CAM-B3LYP gives tetragonal AsIn4PSb2 [I-4, No. 82] an alloy formation enthalpy from the I-42d parent compounds In2PSb and In2AsSb of 0.898 meV/atom.